First-principles data

formula	symmetry	functional	remark	formation energy from the elements [eV/atom]	experimental value
TlGaSSe	P3m1	PBE+D3(BJ)	-	-0.37	-
BaRhAgIn2	I4mm	SevenNet-0 (machine-learned potential)	doubtful: it relaxed to a cell whose proportions differ from the given one's by over 8%	-0.37	-
C15 HfW2	Fd-3m	DFT-r2SCAN	-	-0.18	-
CaF2 (calcium fluoride)	Pmc21	PBE+D3(BJ)	doubtful: it includes the strain energy of another functional's geometry	-3.81	CaF2 (Fm-3m): formation enthalpy = -290.3 kcal/mol, or -4.196 eV/atom
InAlO3	R32	DFT (LDA)	-	-2.51	-
ScNbSe4	P-6m2	DFT-r2SCAN	doubtful: it includes the strain energy of another functional's geometry	-1.04	-
In4TeSe2S	Fmm2	DFT-PBEsol	-	-0.36	-
PdFe3	C2/m	DFT-PBE	not the ground state	0.18	-